DFT results

Compound & Space group & Functional & Remark & Result \\
\hline
Mo3O4(OH)2 & P21/c & r²SCAN+U & - & theoretical band gap 1.7 eV \\
Mg6O8Si & Fm-3m, cubic & HSE06 hybrid DFT & - & theoretical minimum vertical gap between the valence and conduction bands 6.86 eV \\
Ir2WO7 & Pc & r²SCAN+rVV10 & the magnetic order is undecided & maximum local magnetic moment 0.16 Bohr magnetons; magnetic polarization J 0.02 T; abs(P(EF)) 3 %; magnetic energy difference ΔE = E_other − EFM (lowest-energy other order) 0.0 meV per magnetic atom \\
Os2TiGe & Fm-3m & r²SCAN+rVV10 & - & bulk modulus K 286 GPa \\